{"compound": "alpha-GaN", "system": "gallium-site magnesium neighboring gallium-site zinc, charge -1, spin 1/2, about C1 symmetry, nucleus: Ga with 4 N at 1.94 to 1.96 Å, 4.86 Å from the atom with the most spin", "method": "DFT-HSE06", "remark": "the isotropic part lacks core polarization", "A_iso(⁶⁹Ga) [MHz]": -17.0, "⁶⁹Ga anisotropic hyperfine parameter b (A∥ = a + 2b) [MHz]": 3.80}